DFT results

r2SCAN+rVV10 gives the reaction WF6 → WF5* + F* (dissociative adsorption) on Nb(110) clean surface (1.23 nm² cell) (remark: a structure isn't fully relaxed; other bonds change too) a QTAIM (Bader) charge of the reacting W atom at the transition state of 2.05 e and a QTAIM (Bader) charge of the reacting F atom at the transition state of -0.77 e.